Simulation summary

Crystal & Space group & Case & Method & Remark & Result \\
\hline
free-standing (001) slab of polar orthorhombic (Pca21) ZrO$_2$ with 6 cation layers & - & P along c, 1×2 supercell, 2 × (OH⁻ on the P+ face, H⁺ on the P− face), 1 Nb_Zr and 1 N_O per 53 Å² cell, dopants in the surface cation layer of the P+ face & r2SCAN+rVV10 & not checked against measurements; includes a lasting rearrangement of the host & Nb substitution energy, monoclinic NbON consumed and monoclinic ZrO$_2$ produced -0.603 eV per Nb \\
alpha-aluminum(III) oxide & R$\bar{3}$c & La-Cl pair (La$_\text{Al}$–Cl$_\text{O}$), most stable geometry for each charge state & DFT (r2SCAN) & not checked against measurements & lowest diagonal component of the elastic dipole tensor in its principal axes, for charge state +1 and a Fermi level at the valence band edge (positive if it swells the crystal) 36.6 eV; intermediate principal value of the elastic dipole tensor (positive = expansive) for charge state +1, Fermi level at the VBM 49.1 eV; highest principal component of the elastic dipole tensor, P$_{max}$ (charge state +1, Fermi level at the valence band maximum, positive for expansion of the host) 54.4 eV \\
amorphous In-Ga-Zn oxide (In:Ga:Zn = 5:1:6) & - & In atom (bonded to 5 O and 1 H; to 5 O without the defect; 2.03 Å from the defect) at interstitial H (charge -1; as H on metal; nearest metals Zn at 1.6 Å, In at 2.0 Å, Zn at 2.4 Å, Zn at 2.6 Å and Zn at 3.2 Å) & LAK on r2SCAN geometries & such values missed their lab check, which had only other elements; a learned potential made the glass; usually not the lowest form at this charge; includes a lasting rearrangement of the glass & nuclear quadrupole interaction constant C_Q(¹¹⁵In) 250 MHz \\
vacant Si site near the boundary between HfO$_2$ and a Si(001) substrate & - & 4.6 Å into the Si from interface 2, the lower (001) face of Si against HfO2, at a site bonded to 4 Si, Fermi level at the VBM of Si, against Si & DFT (r2SCAN) & one site in one model; a nearby site is lower; a lower state of another sort isn't counted; the defect moves or rebonds away from this site; not converged with the cell's size; not checked against measurements & formation energy, charge state -1 4.03 eV \\
a-InGaZnO (In:Ga:Zn = 1:4:1) & - & Zn atom (bonded to 4 O at 1.94 to 2.17 Å), pristine structure from quench run 4 & HSE06 on r2SCAN geometries & such values missed their lab check; a learned potential made the glass & ⁶⁷Zn NQCC (C_Q) 21.0 MHz \\
first intermediate in the aqueous cleavage of the Ge-Ge bond of Ge(OH)-Ge at a corner of a ten-atom cage cut from germanium and capped with H, as on a (111) face (a cluster model of germanium) by HF2⁻ & - & 3 further explicit waters, etchant at 1 mol/L, associative path; at this point: adduct & B3LYP-D4/C-PCM & - & distance between the central Ge and the leaving Ge 2.536 Å; Ge–F bond distance (new bond) 2.138 Å; angle between the newly formed bond and the leaving-group bond 168 degrees \\
elementary step cyclo[CH$_2$CH$_2$CH$_2$CHCH$_2$CH$_2$CHCH]* → 1,5-COD* + H* over Rh(100) & - & cod: 1,5-cyclooctadiene & r2SCAN+rVV10//rev-vdW-DF2 & not checked against measurements & reaction energy with each species adsorbed separately -0.32 eV \\
short-circuited HfN(111)/wz-ZnO(0001)/HfN(111) heterostructure with each electrode terminated by its N plane & - & single-domain film of 8 cation layers, sharp interfaces, rocksalt HfN electrodes strained to the film lattice & r2SCAN+rVV10 & this method missed its lab check; an electrode reconstructed; sensitive to the k-mesh; carriers spilled into the film in r2SCAN+rVV10, so barriers and fields reflect a pinned band edge, not the interface; includes any change in the interface's bonding & electron barrier change ΔΦ$_n$ upon polarization switching (away from the electrode minus toward it) -0.92 eV; screening length λ$_{eff}$ -0.046 Å \\
CH$_4$ adsorbate on Al/Cu-terminated θ-phase CuAl$_2$(101) & - & - & rev-vdW-DF2 & this method missed its lab check on binding energies & harmonic Gibbs free energy of adsorption at 10 Pa and 200 °C 0.65 eV; harmonic Gibbs free energy of adsorption at 10 Pa and 300 °C 0.80 eV; harmonic Gibbs free energy of adsorption at 10 Pa and 400 °C 0.94 eV \\
molybdenum (100) (clean starting surface, added chlorine coverage 1.3 nm⁻²) & - & recoil ejection of Cl from the surface, 0.79 nm² slab at 0 K, outermost Cl launched along the outward normal, 2 bonds to substrate Mo & DFT (r2SCAN) & this method missed its lab check on differences between elements' cohesive energies & energy cost of removing a neutral chlorine atom with all atomic positions fixed 4.64 eV \\
clean nickel (111) surface & - & ordered monolayer of the phosphonic acid C11H26NO3P (R-PO(OH)2 → RPO3H* + ½ H2, R = 11-aminoundecyl), Γ = 4.81 molecules nm⁻², 1/cell & rev-vdW-DF2 & this kind of calculation missed its lab check & adlayer thickness from the outermost atom of the uncoated surface to that of the adsorbates, disregarding hydrogen 17.3 Å \\
the reaction Al(CH3)2Cl* → Al(CH3)2* + Cl* on Al/Sc-terminated Al3Sc(111) precovered with 8.6 CH3 per nm² & - & 1.16 nm² cell & rev-vdW-DF2 & this method missed its lab check on clean surfaces' barriers & E$_a$ from the adsorbed reactant 1.33 eV; E$_a$,app (from the gas-phase reactant) 0.69 eV \\
S adatom on Ta(100) & - & - & DFT-PBEsol & the same calculation in r2SCAN+rVV10 missed its lab check on barriers & activation energy for adatom hopping along the easiest direction 1.491 eV \\
initially clean (010) facet of α-phase MoO$_3$ with HCl adsorbed to a surface density of 3.1 × 10¹⁴ molecules/cm² & - & periodic surface cell, 1.29 nm² in area & r2SCAN+rVV10 & a rebuilt layer, which a real surface needn't reach; from a provisional projection; the slab may be too thin & bond-averaged H-O ICOHP for added H atoms with O coordination number 1 -8.87 eV; average covalent bond order ICOBI between H and O for newly added H bonded to 1 O 0.69 \\
zinc-blende boron nitride & - & Si-C pair (Si$_\text{B}$–C$_\text{N}$), charge +1, spin 1/2, about C3v symmetry, nucleus: Si with 3 N at 1.69 Å and 1 C at 1.74 Å, part of the defect, 1.74 Å from the atom with the most spin & PBEsol on HSE06 geometries & probably depends on the cell's size & local spin population from Voronoi analysis 0.038 electrons \\
bare tetragonal SrTiO3(001), SrO-ended & - & ordered monolayer of the alcohol C18H38O (R-OH → RO* + H*, R = octadecyl, H* on a surface anion), Γ = 4.95 molecules nm⁻², 3/cell & r2SCAN+rVV10 on rev-vdW-DF2 geometries & not checked against measurements & energy change per molecule on reaction of the gas with the uncoated surface (negative if energy is released) -2.81 eV \\
ordered Hf$_{0.5}$Zr$_{0.5}$O$_2$ & Pc & Rh substitutional on Hf, polar orthorhombic phase, Hf and Zr in alternate (001) planes, charge +1, spin 1, about C1 symmetry, nucleus: Zr with 7 O at 2.06 to 2.28 Å, 3.64 Å from the atom with the most spin & DD-PBE0 on HSE06 geometries & hardly checked against measurements for such a metal; the isotropic part is numerically unsure by about 3 MHz; the isotropic part lacks core polarization & ⁹¹Zr isotropic hyperfine coupling constant -4.94 MHz \\
elemental silicon & - & Bi-Bi pair (Bi$_\text{Si}$–Bi$_\text{Si}$), charge 0, atom: Si with 3 Si at 2.32 to 2.36 Å and 1 Bi at 2.60 Å, 2.6 Å from the defect & HSE06 ΔSCF on r2SCAN geometries & such values missed their lab check; one k-point can split like atoms by about 0.3 eV; the frozen core may make Si's shifts 10 to 20% too large & Si 2p core-level shift relative to the perfect crystal -0.10 eV \\
cadmoselite (cadmium(II) selenide) & - & As substitutional on Se & DD-RSH-CAM & unreliable, as a larger cell changes the relaxation energy greatly; this method missed its lab check on levels & E$_{rel}$ (e⁻ capture at q = 0) 0.38 eV \\
gas-phase dissociative ionization e⁻ + V(SiMe3)Cl3 → V(SiMe3)Cl2 + Cl⁺ + 2 e⁻ & - & - & PBE0-D3(BJ)//ωB97X-D3(BJ) & not checked against measurements & 0 K thermochemical limit for the reaction 16.59 eV \\
pristine (110) face of RuAl & - & ordered monolayer of the sulfonic acid C10H5F17O3S (R-SO3H → RSO3* + ½ H2, R = 1H,1H,2H,2H-perfluorodecyl), Γ = 2.66 molecules nm⁻², 1/cell & BEEF-vdW on rev-vdW-DF2 geometries & this kind of calculation missed its lab check; r2SCAN+rVV10's magnetism here may be an artefact; such changes were mostly too negative & work function change upon coating -0.25 eV \\
otherwise H-terminated 4H-SiC(000$\bar{1}$) & - & reaction PH3(g) → PH2* + H* (dissociative adsorption) at two neighbouring top atoms (bare C and bare C), slab model with a 0.98 nm² lateral cell & r2SCAN+rVV10 & not checked against measurements & adsorption energy before reaction (negative if bound) -1.60 eV; energy change on going from the separated reactants to the product -3.90 eV \\
m-hafnium(IV) oxide & - & Ca-C pair (Ca$_\text{Hf}$–C$_\text{O}$), charge -1, spin 1/2, on the O site with 3 Hf at a mean 2.08 Å, about C1 symmetry, nucleus: O with 3 Hf at 2.04 to 2.14 Å, 2.72 Å from the atom with the most spin & PBEsol on HSE06 geometries & - & ¹⁷O isotropic hyperfine coupling constant -7.77 MHz; anisotropic ¹⁷O hyperfine coupling constant b (A∥ = a + 2b) -4.51 MHz; local spin population from Voronoi analysis 0.037 electrons \\
a-InGaZnO (In:Ga:Zn = 1:2:1) & - & Ga atom (bonded to 4 O; 3.04 Å from the defect) at an O vacancy holding one H (charge +1; as H on metal; the missing O was bonded to 1 In and 2 Ga; nearest metals Ga at 1.7 Å, In at 2.7 Å, Ga at 2.9 Å, Ga at 3.0 Å and Zn at 3.1 Å) & HSE06 on r2SCAN geometries & such values missed their lab check; a learned potential made the glass & ⁷¹Ga QCC (C_Q) 19.3 MHz \\
pristine (10$\bar{1}$0) face of GaN & - & ordered monolayer of the carboxylic acid C9H18O2 (R-COOH → RCOO* + H*, R = octyl, H* on a surface anion), Γ = 3.04 molecules nm⁻², 1/cell & BEEF-vdW on rev-vdW-DF2 geometries & this kind of calculation missed its lab check; such changes were mostly too negative & work function change upon coating (vacuum level shift, no band bending) -1.17 eV \\
the aqueous cleavage of the Si-O bond of Si(OH)2-O in the ring Si(OH)2O(SiH2O)2 (a cluster model of strained SiO2) by H3PO4 with H3O⁺ & - & 3 further explicit waters, etchant at 1 mol/L, its parts already together, associative path & ωB97M-V/SMD//B3LYP-D4 & this method missed its lab check & ΔG of the product complex vs. separated reactants (25 °C) 17.5 kJ/mol \\
aluminium arsenide & - & Li substitutional on Al & hybrid DFT (HSE06) & - & shortest Li–As separation, defect charge 0 2.44 Å; off-center displacement of Li (charge state 0) 0.09 Å \\
amorphous SiO2 with one OH group to six Si (modelled as Si36O75H6) & - & reaction Si-OH + H2S → Si-SH + H2O of one molecule with one Si-OH bond, at one 1.62 Å bond picked as typical, with the attacked Si bonded to 4 O, and the leaving O to 1 H and 1 Si at an angle of 114° to the bond, in the product & r2SCAN+rVV10 & the glass is a bond-switching model & Si···S separation of the attacked centre and the guest molecule's S 2.11 Å \\
α-quartz silicon(IV) oxide & P3$_2$21 & F interstitial defect, total magnetic moment 0 μB for q = +1 and 1 μB for q = 0, metastable configuration at q = 0 & DD-r2SCAN & the same atoms are lower as another defect; a lower electronic state was found; such values missed their lab check & vertical emission energy for radiative capture of an electron by the defect in charge state +1 2.79 eV; vertical hole photoionization energy of the defect in charge state +1 7.79 eV \\
SiHI2 adsorbed on Si-terminated IrSi(011) (axes b < a < c) precovered with 2.5 CH2CHCH2 per nm² & - & slab area 1.57 × 10⁻¹⁴ cm² per cell & optB88-vdW//rev-vdW-DF2 & the same calculation in rev-vdW-DF2 missed its lab check on clean surfaces; the layer rearranges into a higher form than its reference, and a lower one may exist & formation energy w.r.t. HI(g) + SiH$_4$(g) + H$_2$(g) -3.06 eV \\
HfSSe (Se-Hf-S from the top) on ZrS$_2$ in the AbC BcA stacking & - & registry given bottom first, anions in caps, strained to a shared lattice constant a & rev-vdW-DF2 & not checked against measurements & theoretical band gap 0.36 eV \\
a-InGaZnO (In:Ga:Zn = 4:2:3) & - & O atom (neighbours Ga at 1.84 Å (which has 4 O), Ga at 1.86 Å (4 O), In at 2.12 Å (6 O)), quenched sample no. 5, free of defects, convolved with a 1 eV broadening function, energies calibrated on the observed peak of ZnO & r2SCAN with a full core hole & not checked against measurements; a learned potential made the glass & O K-edge XANES peak height (absolute cross section, peak 1 of 2) 0.77 Mb; σ$_{abs}$ at O K-edge peak 2 of 2 1.11 Mb \\